First-principles data

tetragonal CaLaRh2 [P4/mmm], neutral La vacancy (V_La), 32-atom supercell by MGGAC -> average DOS within approximately ±0.4 eV of the Fermi level 0.490 states/eV per atom
WMo [Amm2] by GGA-PBEsol -> average DOS within approximately ±0.4 eV of the Fermi level 0.592 states/eV per atom
triclinic In4Ga2N5As [P1] by HSE06 hybrid DFT -> average DOS within approximately ±0.4 eV of the Fermi level 0.056 states/eV per atom
hexagonal Sc2CoAl3 [P63/mmc] by HSE06 hybrid DFT -> average DOS within approximately ±0.4 eV of the Fermi level 0.370 states/eV per atom